Computed values

monoclinic FeCoB₂ (space group P2₁/c) was studied in DFT-PBEsol, where its mean distance from Fe to its 7 nearest neighbours equals 2.100 Å.

Within DFT-PBEsol, Li-site Te in ferroelectric lithium niobate (1 in 8) (remark: doubtful: the moment doesn't fit the electron count, so bands are partly filled on this k-mesh) is found to have a net spin moment of the cell of 1.741 μB and a largest spin moment on one atom of 0.207 μB.

an orthorhombic TiAl₂(010) slab (space group Pmmn) (9.4 Å film) was studied in DFT-r2SCAN, where its work function equals 3.99 eV.

Within r2SCAN+rVV10, In-site Pb (next to 8 In and 4 Y) in tetragonal YScIn₆ (space group P4/mmm) (1 in 24) is found to have a density of states within about 0.4 eV of the Fermi level of 0.398 states/eV per atom.

The (10-10) surface of HfCuZn (space group P-62m) (17.5 Å film) was studied in BLYP (remark: doubtful: it includes the strain energy of another functional's geometry), where its surface energy equals 1.90 J/m².

Within DFT-HSE06, Ge substituting for Sc in rock-salt ScS (space group Fm-3m) (1 in 16) is found to have a density of states within about 0.4 eV of the Fermi level of 0.387 states/eV per atom.

A neutral vacancy on the Ga sublattice (6-fold site) in monoclinic ordered Mg₀.₅Zn₀.₅Ga₂O₄ (space group C2/m) (28-atom cell, from the pure elements) was studied in DFT-PBEsol, where its formation energy equals 8.85 eV.

A neutral vacancy on the K sublattice in hexagonal K₂NaBi (space group P6₃/mmc) (32-atom cell, from the pure elements) was studied in DFT-r2SCAN, where its formation energy equals 1.35 eV.

Within DFT-PBEsol, trigonal LaAu₂ZnGa₂ (space group P3̄m1) is found to have a volume of 19.4 Å³ per atom.

Within DD-r2SCANH, Se-site Ge in zincblende magnesium selenide (1 in 27) is found to have a net spin moment of the cell of 2 μB and a largest spin moment on one atom of 0.606 μB.

A neutral vacancy on the Ta sublattice (site 1 of 5) in monoclinic Ta₅W₂VC₈ (space group Cm) (48-atom cell) was studied in r2SCAN+SOC, where its density of states within about 0.4 eV of the Fermi level equals 0.323 states/eV per atom.

a hexagonal NbRuCo(112̄0) slab (space group P6₃/mmc) (8.4 Å film) was studied in DFT-HSE06, where its work function equals 4.64 eV.

a tetragonal Mn₂Fe₅Co(100) slab (space group I4mm) (7.9 Å film) was studied in DFT-r2SCAN (remark: doubtful), where its surface energy equals 2.14 J/m².

Pb-site Si in rock-salt lead selenide (space group Fm3̄m) (6.25% Si) was studied in DFT-HSE06, where its theoretical widest gap near the Fermi level equals 0.500 eV and its theoretical gap between filled and empty levels equals 0.500 eV. Measurements on undoped PbSe (Fm-3m) find a band gap of 0.27 eV (approximate).

Within DFT-r2SCAN, a tetragonal LaNiSiN(100) slab (space group P4/nmm) (9.5 Å film) is found to have a density of states within about 0.2 eV of the Fermi level of 0.500 states/eV per atom.

Al-site In in trigonal CrAlF₆ (space group P3̄1c) (1 in 6) was studied in DFT-r2SCAN, where its theoretical widest gap near the Fermi level equals 3.288 eV and its theoretical gap between filled and empty levels equals 3.288 eV.

A neutral vacancy on the O sublattice (site 1 of 3) in monoclinic LaTeO₄F (space group C2/m) (28-atom cell, from the pure elements) was studied in MACE-MPA-0 (machine-learned potential), where its formation energy equals 0.77 eV.

Within BEEF-vdW, Zn substituting for In (6-fold site) in Ni3AgIn2 (space group P-6m2) (1 in 12) is found to have a density of states within about 0.4 eV of the Fermi level of 0.769 states/eV per atom.

Within rVV10, Te-site Cl (3-fold site) in rhombohedral In₃Te₄ (space group R3̄m) (1 in 16) (remark: doubtful) is found to have a substitution energy of -1.34 eV.

an orthorhombic Rh₂Sn(001) slab (space group Pnma) (12.0 Å film) was studied in DFT-r2SCAN, where its surface energy equals 1.66 J/m².

The (11-20) surface of Sc4C2F (space group R-3m) (4.9 Å film) was studied in DFT-PBEsol, where its surface energy equals 1.86 J/m².

Within SevenNet-0 (machine-learned potential), monoclinic In₂Sn (space group C2/m) is found to have a volume of 27.8 Å³ per atom.

monoclinic ordered Ba₀.₅Sr₀.₅In₂P₂ (space group P2/m) was studied in PET-MAD-S 1.6 (machine-learned potential), where its formation energy equals -0.78 eV per atom.

The (10-10) surface of CsMnBr3 (space group P63/mmc) (6.5 Å film) was studied in DFT-HSE06 (remark: not the ground state), where its electron affinity equals 1.84 eV.

tetragonal Cs₂SbOF₅ (space group I4mm) was studied in DFT-HSE06, where its theoretical widest gap near the Fermi level equals 5.169 eV and its theoretical gap between filled and empty levels equals 5.169 eV.

Within PBEsol+DMFT, hexagonal Ta₆FeAl₂ (space group P6̄2m) is found to have a largest lasting moment of a d shell in the paramagnet of 0.110 μB, a largest instantaneous moment of a d shell of 1.727 μB and a mass enhancement of the quasiparticles of 1.045.

monoclinic SnSi₂Ge₃ (space group Pm) was studied in DFT-HSE06, where its theoretical widest gap near the Fermi level equals 0.758 eV and its theoretical gap between filled and empty levels equals 0.758 eV.

tetragonal FeGa₅ (space group I4/mcm) was studied in OFR2, where its density of states within about 0.4 eV of the Fermi level equals 0.535 states/eV per atom, its spin polarisation near the Fermi level equals -33.00 % and its largest spin moment on one atom equals 1.086 μB.

Within DFT-PBEsol, a neutral Ru vacancy in NbRuRhPt (space group Pmmm) (32-atom cell) is found to have a density of states within about 0.4 eV of the Fermi level of 0.611 states/eV per atom.

P-site As in hexagonal RbAlPH (space group P6₃mc) (1 in 18) was studied in DFT-r2SCAN, where its substitution energy equals 0.07 eV.

Within DFT-HSE06, hexagonal SrZnSi (space group P6̄m2) is found to have a volume of 24.3 Å³ per atom.

a triclinic BaSn₂Te₃(010) slab (space group P1̄) (14.0 Å film) was studied in DFT-HSE06, where its theoretical smallest direct gap equals 1.212 eV.